Calculated properties

* ordered In0.25Al0.75P [P-43m, cubic], Ba-on-In substitution, alloy with ordered site occupancies: r2SCAN with HSE06 band edges (remark: a further charge may be stable; this method missed its lab check) maximum stable charge state 1 e, lowest charge state that is stable -1 e
* one Sc atom on suspended single-layer 1H-MoTe2 with one O substituting for Te on the upper side, saddle-point geometry for through-sheet diffusion: r2SCAN+rVV10 (remark: the highest hop lies on one face, not in the crossing) height relative to the layer mid-plane (negative below) -2.75 angstrom, net Bader charge of Sc 1.43 e, site-projected moment of Sc (Hirshfeld scheme) 0.01 Bohr magnetons, total magnetic moment 1 Bohr magnetons, minimum Sc–Te separation 2.57 angstrom, minimum Sc–Mo separation 2.86 angstrom
* (0001) face of beta-Si3N4 bearing 6.0 fluorine atoms and 6.0 NH groups per square nanometer, etch step (*N)2SiF2 + H2O(g) → (*N)SiF2(OH) + *NH (H2O breaking the Si-N back bond; once the site has reacted with 1 HF; the site also has a dative bond to *NH2), 1.50 nm² surface cell: HSE06-D3(BJ)//r2SCAN+rVV10 with a CCSD(T) cluster correction (remark: not checked against measurements) E_ads of the reactant (negative if bound) -0.37 eV
* a-Ga-Zn-O (cation ratio Ga:Zn = 1:2), O atom (bonded to 1 Ga and 3 Zn; 3.16 Å from the defect) at an O vacancy with one H 2.6 Å away (charge -1; as H on metal; the missing O was bonded to 4 Zn; the metals nearest to the vacant site are Zn at 1.5 Å, Zn at 1.6 Å, Zn at 1.8 Å, Zn at 2.1 Å and Zn at 3.5 Å): HSE06 on r2SCAN geometries (remark: such values missed their lab check; a learned potential made the glass; metals trap two of the electrons, and in HSE06 such forms are almost never as stable as charge +1) nuclear quadrupole coupling constant C_Q of ¹⁷O -2.25 MHz
* a-Ga-Zn-O (cation ratio Ga:Zn = 2:1), O atom (neighbours Ga at 1.80 Å (which has 4 O), Ga at 1.85 Å (4 O), Zn at 2.00 Å (4 O); 3.36 Å from the defect) at an O vacancy (charge +2; the missing O was bonded to 2 Ga and 1 Zn; nearest metals Zn at 2.6 Å, Ga at 2.9 Å, Ga at 3.0 Å, Ga at 3.1 Å and Ga at 3.2 Å), 1 eV broadening, energies calibrated against the measured ZnO peak: r2SCAN with a full core hole (remark: not checked against measurements; a learned potential made the glass) cross section at the 1st of 2 maxima in the O K-edge NEXAFS spectrum 1.10 Mb, absolute height of the 2nd of 2 peaks in the oxygen K-edge absorption spectrum 0.72 Mb
* polar orthorhombic HfO2 (space group Pca2_1) with 3.12% of the cations replaced by Al and 3.12% by P, no applied stress, one SQS realization with cell contents Hf30AlPO64: DFT-HSE06 (remark: not checked against measurements; a more distorted form of the stress-free polar phase is lower) a lattice parameter 5.267 angstrom, b-axis lattice constant 5.027 angstrom, c-axis length 5.059 angstrom
* wurtzite zinc monoxide [P63mc, hexagonal], vacant Zn site paired with a S-on-O substitution, net charge -1, electron spin 1/2, roughly Cs local symmetry: DFT-HSE06 (remark: this charge is never the stable one) total oxygen spin population 0.37 electrons, total sulfur spin population 0.56 electrons, total zinc spin population 0.07 electrons
* the gas-phase protolysis Al(CH3)F2 + HF → AlF3 + CH4: ωB97M-V//ωB97X-D3(BJ) κ_Eck at 100 °C for the highest-lying TS 1, κ_Eck at 200 °C for the highest-lying TS 1, κ_Eck at 300 °C for the highest-lying TS 1, κ_Eck at 400 °C for the highest-lying TS 1
* hydroxylated α-cristobalite SiO2(101) with 4.9 single silanols per nm², reaction O-Fe(C5H5)* + H2 → O-FeH* + CpH (co-reactant's ligand exchange; following O-H* + FeCp2 → O-Fe(C5H5)* + CpH; the grafted Fe is bonded to one O and one OH of the surface), 1.63 nm² surface cell: r2SCAN+rVV10 Bader charge on the reacting Fe atom in the transition state 1.28 e
* amorphous In-Ga-Zn-O (In:Ga:Zn = 1:1:2), Zn atom (neighbours O at 1.90, 1.95 and 1.96 Å; H at 1.71 Å; nearest metal Ga at 2.85 Å; 1.71 Å from the defect) at interstitial H (charge -1; as H on metal; nearest metals Zn at 1.7 Å, Ga at 1.7 Å, Zn at 2.6 Å, Ga at 3.2 Å and In at 3.3 Å): LAK ΔSCF on r2SCAN geometries (remark: not checked against measurements; a learned potential made the glass; usually not the lowest form at this charge; includes a lasting rearrangement of the glass; without the cell's charged background, about 0.2 eV higher per unit of positive charge) Zn 2p core-level binding energy shift relative to the Zn average in the defect-free film -0.25 eV
* the second transition state in the aqueous cleavage of the Si-C bond of Si(OH)3-CH3 (a cluster model of a low-k organosilicate) by HF, 6 further explicit waters, etchant at 1 mol/L, associative path; at this point: Si-C breaks and 3 H transfers: ωB97M-V/SMD//B3LYP-D4 WBI(Si–C_leaving) 0.38, intrinsic atomic orbital partial charge on the central silicon atom 1.87 e, intrinsic atomic orbital (IAO) charge of the departing carbon -0.95 e
* reaction Si2H6* → SiH3SiH2* + H* on Si-terminated MnP-type RhSi(011) (axes b < a < c) precovered with 4.4 PF3 per nm², surface cell area 1.58 nm²: harmonic transition-state theory on RPBE//rev-vdW-DF2 (remark: an adsorbed state may be short-lived) 300 °C reverse rate constant per site at unit coverages, log10(k/s⁻¹) 10.7
* bixbyite yttrium sesquioxide, Si-on-Y substitution, 6-fold O-coordinated Y site, mean distance 2.28 Å, total magnetic moment 1 μB for q = 0 and 0 μB for q = -1, metastable configuration for q = -1: DFT-HSE06 (remark: one charge is never the lowest (negative U); a lower electronic state was found; such barriers missed their lab check, and real ones can be far lower) classical e⁻ capture barrier (CCD curve crossing, q_initial = 0) 0.17 eV, ΔE_b for e⁻ capture (Marcus), initial charge state 0 0.17 eV
* m-zirconium(IV) oxide, O interstitial paired with a Hf-on-Zr substitution, charge -1, spin 1/2, about C1 symmetry, nucleus: O with 1 O at 2.04 Å, 1 Hf at 2.08 Å and 2 Zr at 2.15 to 2.21 Å, 2.04 Å from the atom with the most spin: r2SCAN on HSE06 geometries (remark: this charge is never the stable one; in a test radical the isotropic part was over 25% off the all-electron value) isotropic hyperfine parameter a for ¹⁷O -71.5 MHz, ¹⁷O dipolar hyperfine coupling T (A∥ = a_iso + 2T) -63.6 MHz
* gas-phase reaction Hf(N(CH3)2)3Cp + SiH(NH2)3 → HfH(N(CH3)2)3 + Si(NH2)3(cyclo[CHCHCHCHCH]), second reactant: a molecular model of a hydride on nitride; surface modeled: silicon nitride: ωB97X-D3(BJ) distance between the newly bonded Hf and H atoms in the first product 1.90 angstrom, Mayer bond order (MBO) of the newly formed Hf–H bond in the first product 0.98, Hirshfeld charge of Hf in the first product 0.61 e, Si-C distance (new bond, second product) 1.91 angstrom, Mayer bond order (MBO) of the newly formed Si–C bond in the second product 0.92, Hirshfeld (stockholder) charge on the second product's Si atom 0.45 e
* borophosphosilicate glass with three B and two P to 14 Si (modelled as Si28B6P4O75), reaction Si-O + HCl → Si-Cl + H-O of one molecule with one Si-O bond, at one 1.61 Å bond picked as typical, with the attacked Si bonded to 4 O, and the leaving O to 2 Si at an angle of 147° to the bond: r2SCAN+rVV10 (remark: barely checked against measurements; the glass is a bond-switching model; probably about 0.2 eV too low, to judge by coupled cluster on molecules; the highest of 2 saddles) transition state energy E_TS (referenced to the free gas and pristine glass) 1.51 eV, transition-state energy above the molecule's lowest state beside the bond 1.93 eV
* wurtzite AlN [P63mc], P on Al's site, net spin 1 μB at charge +1 and 0 μB at charge 0, in a metastable form at charge +1: HISS (remark: one charge is never the lowest (negative U); such barriers missed their lab check, and real ones can be far lower) classical e⁻ capture barrier (CCD curve crossing, q_initial = +1) 0.21 eV, ΔE_b for e⁻ capture (Marcus), initial charge state +1 0.23 eV, classical barrier to hole trapping by the defect in charge state 0, from configuration-coordinate curves 1.95 eV, Marcus barrier for valence-band hole capture by the 0 charge state 0.54 eV
* nitrided SiO2/Si(001), Si atom (bonded to 1 O at 1.69 Å, 1 N at 1.75 Å and 2 Si at 2.33 to 2.36 Å; bonded to the added O; 1.2 Å into the Si from the interface) at a regular Si-Si bond with added H and OH (charge 0; 1.0 Å into the Si from the interface) in a stack: r2SCAN ΔSCF on HSE06 geometries (remark: atoms' shifts narrowly missed their lab check; one small model of the interface; the frozen core made Si's shifts 12% too large in test molecules) Si 2p BE shift vs. the same atom without the defect 0.73 eV
* o-hafnium(IV) oxide [Pca21, orthorhombic], Si-on-Hf substitution paired with a C-on-O substitution, charge +1, spin 1/2, on the O site with 4 Hf at a mean 2.18 Å, about C1 symmetry, nucleus: Si with 3 O at 1.66 to 1.68 Å and 1 C at 1.85 Å, part of the defect, 1.85 Å from the atom with the most spin: DFT-HSE06 (remark: the electron may be partly the host's own; the isotropic part lacks core polarization) eigenvalue of A(²⁹Si) closest to zero 30.7 MHz, middle principal silicon-29 HFC value by magnitude 38.7 MHz, largest-magnitude principal value of the ²⁹Si hyperfine tensor 40.0 MHz
* oxygen transfer to the surface (MoOBr* → MoBr* + O*) on Si-terminated Mo3Si(110) with an initial Si adatom density of 17.7 nm⁻², surface cell area 1.35 nm²: optB88-vdW//rev-vdW-DF2 (remark: the same calculation in rev-vdW-DF2 missed its lab check on clean surfaces' barriers; the surface itself rearranges; an adsorbed state may be short-lived; the saddle has no imaginary mode on a rigid slab; the search may have missed a lower arrangement of the layer) reverse E_a relative to isolated adsorbed products 1.41 eV
* SiH2I on Ni/Si-terminated NiSi(111) with 1.9 dmap nm⁻² preadsorbed, 1.54 nm² cell, dmap: 1-dimethylamino-2-propoxide: rev-vdW-DF2 (remark: the layer has a lower arrangement that the search missed) net adsorbate charge (Bader partitioning of the electron density) -0.30 e, adsorption-induced work function change 0.84 eV, harmonic ν_max of the adsorbate 2123 cm^-1
* surface reaction SiH3N(CH3)2* → SiH2N(CH3)2* + H* on silicon-terminated tetragonal WSi2(112) precovered with 9.6 CO/nm², surface cell area 1.24 nm²: rev-vdW-DF2 (remark: this method missed its lab check on clean surfaces' barriers; the layer has a lower arrangement that the search missed; the barrier may be far too high, as the path may not begin at the reactant's lowest pose; the saddle has no imaginary mode on a rigid slab; the surface itself rearranges; counts from the reactant's rearranged layer; the search may have missed a lower arrangement of the layer; may include a further rebuilding of the surface; the layer is metastable; any barrier to entering the layer is left out) E_TS − E(gas-phase reactant) 0.11 eV
* C on O's site with added H near the interface of amorphous Al2O3 on amorphous InGaZn4O7, 0.3 Å into the amorphous Al2O3 from interface 1: DFT-HSE06 (remark: one site in one model; not checked against measurements) energy required to remove the H atom to a free neutral atom at fixed defect charge +1 3.35 eV, energy required to remove the H atom to a free neutral atom at fixed defect charge 0 2.45 eV, energy required to remove the H atom to a free neutral atom at fixed defect charge -1 3.78 eV
* zircon-type hafnium(IV) silicate, Ti-on-Hf substitution, total magnetic moment 1 μB for q = -1 and 2 μB for q = -2: DFT-r2SCAN ΔQ (-1/-2) 2.12 amu^½ Å, largest atomic displacement between the -1 and -2 charge states 0.27 angstrom